DFT results

## rhombohedral NiCN₂ (R-3m), -4.5% biaxial strain in the (0001) plane
PBEsol0 results
frequency of the highest optical mode at Γ in the computed cell: 2298 cm-1
maximum local spin moment: 1.592 Bohr magnetons
elastic strain energy: 28.85 meV per atom
average of the two in-plane principal stresses (tension taken as positive): -11.33 GPa